Simulation summary

## initially bare Si(100), with buckled dimers (p(2×2)), then modified (added F: 6.8 per nm²), recoil ejection of SiF from the surface, kick along the outward normal to the group SiF as a whole, which has 3 Si-Si bonds to the surface and whose Si lies 1.51 Å below the highest atom, 1.18 nm² cell at 0 K, one trajectory after a recoil of 8.498 eV
r²SCAN molecular dynamics results
SiF kinetic energy perpendicular to the surface at 9 fs: 7.50 eV
SiF kinetic energy perpendicular to the surface at 18.84 fs: 5.35 eV
SiF kinetic energy perpendicular to the surface at 30.67 fs: 3.41 eV
SiF kinetic energy perpendicular to the surface at 45.37 fs: 2.57 eV
SiF kinetic energy perpendicular to the surface at 61.06 fs: 2.07 eV
SiF kinetic energy perpendicular to the surface at 80.8 fs: 1.52 eV